DFT results

HSE06 hybrid DFT gives an Os atom occupying a Ti lattice site (Os_Ti) in tetragonal SrTiO3 (charge +1, spin 3/2, about C1 symmetry, nucleus: Os with 6 O at 1.93 to 1.96 Å, part of the defect and with the most spin) (remark: transition-metal guests' couplings missed their lab check; much of the isotropic part may be the PAW potential's error; the PAW potential made test molecules' isotropic parts too large; some of the distortion may be the host's own; the orbital term is left out, and may be large; the isotropic part lacks core polarization; in a test radical the isotropic part was over 25% off the all-electron value) a ¹⁸⁹Os A-tensor principal component of least magnitude of -322 MHz, an intermediate-magnitude principal value of the ¹⁸⁹Os hyperfine tensor of -322 MHz and a principal ¹⁸⁹Os hyperfine coupling constant of largest magnitude of -322 MHz.